First-principles data

| crystal | space group | theory | result |
|---|---|---|---|
| Ru5GaGe4 | P4/mmm, no. 123 | r2SCAN | interband ε2 (3 eV) 16; interband ε2 (5 eV) 6.9 |
| SrAu | Pnma | r2SCAN | interband ε2 (3 eV) 5.4; interband ε2 (5 eV) 4.4 |
| Ni3Pt | I4/mmm, no. 139 | r2SCAN | interband ε2 (0.5 eV) 84; interband ε2 (0.75 eV) 38; interband ε2 (1 eV) 35; interband ε2 (1.25 eV) 37; interband ε2 (1.5 eV) 34; interband ε2 (2 eV) 24 |
| La4CoSnSb | Cmcm, no. 63 | r2SCAN | interband ε2 (0.5 eV) 40; interband ε2 (0.75 eV) 23; interband ε2 (1 eV) 19; interband ε2 (1.25 eV) 18; interband ε2 (1.5 eV) 20; interband ε2 (2 eV) 15 |
| Zr8Co2C | C2/m | r2SCAN | interband ε2 (3 eV) 15; interband ε2 (5 eV) 9.0 |
| Ba2RhAu | Amm2, no. 38 | r2SCAN | interband ε2 (3 eV) 9.5; interband ε2 (5 eV) 4.1 |
| BaYMn2O5 | P4/nmm | r2SCAN+U | interband ε2 (0.5 eV) 0.00; interband ε2 (0.75 eV) 0.48; interband ε2 (1 eV) 15; interband ε2 (1.25 eV) 3.7; interband ε2 (1.5 eV) 1.4; interband ε2 (2 eV) 0.60 |
| Ta4GeP | P4/mcc, no. 124 | r2SCAN | interband ε2 (0.5 eV) 83; interband ε2 (0.75 eV) 51; interband ε2 (1 eV) 38; interband ε2 (1.25 eV) 31; interband ε2 (1.5 eV) 25; interband ε2 (2 eV) 22 |
| HfZrTi2N4 | P2/m, no. 10 | r2SCAN | interband ε2 (3 eV) 2.0; interband ε2 (5 eV) 5.2 |
| MgMnPt2 | I4/mmm, no. 139 | r2SCAN | interband ε2 (0.5 eV) 29; interband ε2 (0.75 eV) 51; interband ε2 (1 eV) 63; interband ε2 (1.25 eV) 39; interband ε2 (1.5 eV) 34; interband ε2 (2 eV) 23 |
| ScHfCu2Sn2 | P3m1, no. 156 | r2SCAN | interband ε2 (0.5 eV) 14; interband ε2 (0.75 eV) 15; interband ε2 (1 eV) 20; interband ε2 (1.25 eV) 19; interband ε2 (1.5 eV) 21; interband ε2 (2 eV) 23 |
| NbMo | Cmmm, no. 65 | r2SCAN | interband ε2 (0.5 eV) 55; interband ε2 (0.75 eV) 40; interband ε2 (1 eV) 33; interband ε2 (1.25 eV) 31; interband ε2 (1.5 eV) 31; interband ε2 (2 eV) 28 |
| La3Mg2Ag | P4/mmm, no. 123 | r2SCAN | interband ε2 (0.5 eV) 56; interband ε2 (0.75 eV) 38; interband ε2 (1 eV) 31; interband ε2 (1.25 eV) 30; interband ε2 (1.5 eV) 25; interband ε2 (2 eV) 14 |
| Ra2AmOsO6 | Fm-3m | r2SCAN | interband ε2 (0.5 eV) 6.1; interband ε2 (0.75 eV) 3.5; interband ε2 (1 eV) 3.9; interband ε2 (1.25 eV) 3.5; interband ε2 (1.5 eV) 6.9; interband ε2 (2 eV) 1.4 |
| ZrSnPo | P4/nmm, no. 129 | r2SCAN+rVV10 | interband ε2 (0.5 eV) 8.4; interband ε2 (0.75 eV) 8.6; interband ε2 (1 eV) 14; interband ε2 (1.25 eV) 16; interband ε2 (1.5 eV) 17; interband ε2 (2 eV) 23 |
| La2C2Te | C2/c, no. 15 | r2SCAN | interband ε2 (0.5 eV) 44; interband ε2 (0.75 eV) 33; interband ε2 (1 eV) 13; interband ε2 (1.25 eV) 8.5; interband ε2 (1.5 eV) 6.7; interband ε2 (2 eV) 8.8 |